Calculated properties

trigonal Se (10-10) grown on tetragonal BaO<sub>2</sub> (001) | r2SCAN+rVV10 with HSE06 band edges | VBO (Se relative to BaO<sub>2</sub>): 0.25 eV | CBO (Se relative to BaO<sub>2</sub>): -2.04 eV